With PBEsol on HSE06 geometries, we obtain for an O vacancy with added 2 H (charge +4; 2.3 Å into the amorphous In3GaZn2O8 from the interface; nearest its centre are In at 1.6 Å, O at 2.1 Å and O at 2.1 Å) in a stack of amorphous Al2O3 on an amorphous In3GaZn2O8 substrate (remark: atoms' shifts narrowly missed their lab check; one small model of the interface; includes a wider rearrangement of the stack; an unsure alignment; the passivant doesn't stay bonded at the defect; the defect has rebonded away from its first site) an initial-state Ga 2p binding-energy shift caused by the defect (one atom 4.8 Å from the defect's centre) of 0.84 eV.